Calculated properties

formula & symmetry & case & method & remark & result \\
\hline
InLaAu2Zn2 & C2/m & - & r2SCAN meta-GGA & - & volume per atom 21.0 A^3/atom \\
LiMnSbO & Pmma, no. 51 & - & PBEsol+DMFT & - & largest local d moment surviving at long times in the paramagnet 3.847 μ_B; largest unscreened (instantaneous) d-shell local moment 3.996 μ_B \\
YRu2BP & Cmcm, no. 63 & - & SCAN+rVV10 & - & E_form -0.79 eV per atom \\
Nb3TaVN5 & Cm, no. 8 & -2% biaxial strain in the (001) plane & r2SCAN meta-GGA & - & volume per atom 10.1 A^3/atom \\
YInOS2 & P4/nmm, no. 129 & - & OFR2 & - & effective mass of electrons 0.98 m_0 \\
ZrIn6 & Fm-3m, no. 225 & - & GGA-PBEsol & without LO-TO splitting & ω_max(Γ) 179 cm-1 \\
ordered LaFeSi0.5Ge1.5 & P1, no. 1 & - & r2SCAN meta-GGA & - & E_form -0.48 eV per atom \\
lutetium(III) selenide & R-3, no. 148 & - & HSE06 hybrid DFT & doubtful: it includes the strain energy of another functional's geometry & E_form -2.06 eV per atom \\